compound & case & method & remark & result \\
\hline
oxidation of SiH(SiH3)F-SiH3 (a cluster analogue of silicon) at its Si-Si linkage by H2O2 plus HCl in aqueous media & 3 further explicit waters, etchant at 1 mol/L, its parts already together, multistep oxidation & DLPNO-CCSD(T)/CBS//B3LYP-D4 plus ωB97M-V/SMD solvation & this method missed its lab check; in ωB97M-V/SMD it lies below a neighboring minimum, so is no barrier from that side & ΔG‡(TS1) vs. separated reactants (Si–O formation + H transfer, 25 °C) 70.6 kJ mol⁻¹ \\
Si(CH2SiH3)(OH)2-OSiH3 cluster (modelling a low-k film or a silane monolayer) undergoing Si-O bond cleavage by HF2⁻ in water & 3 further explicit waters, etchant at 1 mol/L, associative path & ωB97M-V/C-PCM//B3LYP-D4 & this method missed its lab check & Gibbs free energy of the first transition state (Si-F bond formation) relative to the separated reactants at 25 °C 56.9 kJ mol⁻¹; free energy of the adduct intermediate relative to the isolated reactants at 25 °C 44.6 kJ mol⁻¹; ΔG‡ of the second TS (Si–O scission with H transfer, 25 °C) measured from the separated reactants 51.6 kJ mol⁻¹ \\
the aqueous cleavage of the Si-O bond of Si(OH)3-OAl(OH)2(H2O) (a cluster model of a silicate of Al) by H3PO4 & 3 further explicit waters, etchant at 1 mol/L, associative path & PBE0-D3(BJ)/SMD//B3LYP-D4 & this method missed its lab check; includes the metal's uptake of water; the metal may hold too few waters; forms with a further bridge, which can be much lower, were left out & ΔG‡(TS1) vs. separated reactants (Si–O formation + H transfer, 25 °C) 24.2 kJ mol⁻¹; free energy of the adduct intermediate relative to the isolated reactants at 25 °C 22.4 kJ mol⁻¹; free energy of the second transition state (Si–O bond breaking) relative to the isolated reactants at 25 °C 39.0 kJ mol⁻¹ \\
neutral aqueous hydrolysis of SiH(OH)2-H at the Si–H bond & 3 further explicit waters, in pure water, associative path & r2SCAN-D4/SMD//B3LYP-D4 & this method missed its lab check; in ωB97M-V/SMD it lies below a neighboring minimum, so is no barrier from that side & ΔG‡(TS1) vs. separated reactants (Si–O formation + H transfer, 25 °C) 63.3 kJ mol⁻¹ \\
water-induced B-N bond scission in the B(NH2)(OH)-NHB(NH2)2 model cluster for boron nitride, aqueous phase & 3 further explicit waters, in pure water, associative path & ωB97M-V/SMD//B3LYP-D4 & this method missed its lab check; in ωB97M-V/SMD it lies below a neighboring minimum, so is no barrier from that side & Gibbs free energy of the first transition state (B-O bond formation) relative to the separated reactants at 25 °C 77.3 kJ mol⁻¹; free energy of the H-transfer transition state TS3 relative to the isolated reactants at 25 °C 33.2 kJ mol⁻¹ \\
aqueous-phase reaction SiF3-Si(SiH3)(GeH3)2 + F⁻ (Si–Si cleavage, SiGe cluster model) & 3 further explicit waters, etchant at 1 mol/L, associative path & r2SCAN-D4/SMD//B3LYP-D4 & this method missed its lab check; no saddle was found, so a constrained structure stands in for it & Gibbs free energy of the first transition state (Si-F bond formation) relative to the separated reactants at 25 °C 28.0 kJ mol⁻¹ \\
the aqueous oxidation of the Si-H bond of Si(SiH3)F2-H (a cluster model of silicon) by H2O2 with HCl & 3 further explicit waters, etchant at 1 mol/L, its parts already together, multistep oxidation & ωB97M-V/SMD//B3LYP-D4 & this method missed its lab check; in ωB97M-V/SMD it lies below a neighboring minimum, so is no barrier from that side & ΔG‡(TS1) vs. separated reactants (Si–O formation + H transfer, 25 °C) 45.9 kJ mol⁻¹ \\
H3PO4(aq) cleavage of the Si-O linkage in Si(OH)3-OAl(OH)3⁻, a cluster representing Al silicate & 3 further explicit waters, etchant at 1 mol/L, associative path & LC-ωPBE-D3(BJ)/SMD//B3LYP-D4 & this method missed its lab check; includes the metal's uptake of water; the metal may hold too few waters; forms with a further bridge, which can be much lower, were left out & Gibbs free energy of the first transition state (Si-O bond formation) relative to the separated reactants at 25 °C 41.8 kJ mol⁻¹; Gibbs free energy at 25 °C of adduct intermediate Int1 referenced to the infinitely separated reactants 31.0 kJ mol⁻¹ \\
the aqueous cleavage of the In-As bond of In(OH)2(H2O)-AsH2 (a cluster model of InAs) by H2SO4 & 3 further explicit waters, etchant at 1 mol/L, its parts already together, a path on which the metal first binds the new group & ωB97M-V/C-PCM//B3LYP-D4 & this method missed its lab check; the vibrations don't confirm a saddle; includes the metal's uptake of water; the metal may hold too few waters & Gibbs free energy of the first transition state (In-O bond formation) relative to the separated reactants at 25 °C -88.4 kJ mol⁻¹ \\
the aqueous cleavage of the Si-O bond of Si(CH3)2-O in the ring Si(CH3)2O(SiH2O) (a cluster model of a low-k organosilicate) by HF & 3 further explicit waters, etchant at 1 mol/L, associative path & PBE0-D3(BJ)/SMD//B3LYP-D4 & this method missed its lab check; a structure keeps a stray imaginary mode & ΔG‡(TS1) vs. separated reactants (Si–F formation + H transfer, 25 °C) 38.2 kJ mol⁻¹; free energy of the adduct intermediate relative to the isolated reactants at 25 °C 27.6 kJ mol⁻¹; free energy of the second transition state (Si–O bond breaking) relative to the isolated reactants at 25 °C 35.3 kJ mol⁻¹ \\
Si-C bond rupture in the SiF3-CH2Cl model cluster by HF2⁻(aq), representing a pristine or plasma-processed low-k film & 3 further explicit waters, etchant at 1 mol/L, associative path & DLPNO-CCSD(T)/CBS//B3LYP-D4 plus ωB97M-V/SMD solvation & this method missed its lab check; no saddle was found, so a constrained structure stands in for it & Gibbs free energy of the first transition state (Si-F bond formation) relative to the separated reactants at 25 °C 30.3 kJ mol⁻¹ \\
acidic Si–O hydrolysis (cluster: Si(CH3)2(OH)-OH, model for: low-k SiCOH, etchant: aq. H3O⁺) & 3 further explicit waters, etchant at 1 mol/L, associative path & ωB97M-V/SMD//B3LYP-D4 & this method missed its lab check; in ωB97M-V/SMD it lies below a neighboring minimum, so is no barrier from that side; probably too high, as the hydronium must stay beside the bond & ΔG‡(TS1) vs. separated reactants (Si–O formation + H transfer, 25 °C) 72.5 kJ mol⁻¹; ΔG‡ of the second TS (Si–O scission with H transfer, 25 °C) measured from the separated reactants 71.3 kJ mol⁻¹ \\
Ta–O bond cleavage in TaO(OH)2-OTaO(OH)2 (a cluster model of Ta2O5) by HF2⁻ in aqueous solution & 2 further explicit waters, etchant at 1 mol/L, a path on which the metal first binds the new group & ωB97M-V/SMD//B3LYP-D4 & this method missed its lab check; in ωB97M-V/SMD it lies below a neighboring minimum, so is no barrier from that side; includes the metal's uptake of water; the metal may hold too few waters; forms with a further bridge, which can be much lower, were left out & ΔG‡(TS1) vs. separated reactants (Ta–F formation + H transfer, 25 °C) -45.8 kJ mol⁻¹ \\
aqueous cleavage of the Si-Si bond of SiF3-SiH2CH3 (a cluster model of carbon-doped silicon) by F⁻ & 3 further explicit waters, etchant at 1 mol/L, associative path & ωB97M-V/SMD//B3LYP-D4 & this method missed its lab check; no saddle was found, so a constrained structure stands in for it & Gibbs free energy of the first transition state (Si-F bond formation) relative to the separated reactants at 25 °C 30.3 kJ mol⁻¹ \\
Ge-Ge bond cleavage by F⁻ in the germanium cluster model GeH2(GeH3)-GeH3 in water & 1 further explicit water, etchant at 1 mol/L, direct path with no adduct & PBE0-D3(BJ)/SMD//B3LYP-D4 & this method missed its lab check; no saddle was found, so a constrained structure stands in for it; in ωB97M-V/SMD it lies below a neighboring minimum, so is no barrier from that side; with so few waters the separated reactants lie too high, so the etchant seems too reactive & ΔG‡ of the first step (concerted Ge–F formation and Ge–Ge cleavage) measured from the separated reactants at 25 °C 102.2 kJ mol⁻¹ \\
wet-etch step in which aqueous F⁻ together with NH4⁺ breaks the Ge-Si bond of GeH(SiH3)(OH)-SiH3 (cluster model for SiGe) & 3 further explicit waters, etchant at 1 mol/L, its parts already together, direct path with no adduct & LC-ωPBE-D3(BJ)/SMD//B3LYP-D4 & this method missed its lab check; no saddle was found, so a constrained structure stands in for it & free energy of TS1 (forming Ge-F, breaking Ge-Si) relative to isolated reactants at 25 °C 151.1 kJ mol⁻¹ \\
oxidative attack of ClO⁻ on the Si–Si bond of the SiH(SiH3)F–SiH3 cluster model of Si in water & 3 further explicit waters, etchant at 1 mol/L, multistep oxidation & DLPNO-CCSD(T)/CBS//B3LYP-D4 plus ωB97M-V/SMD solvation & this method missed its lab check; no saddle was found, so a constrained structure stands in for it & Gibbs free energy of the first transition state (Si-O bond formation) relative to the separated reactants at 25 °C 39.6 kJ mol⁻¹ \\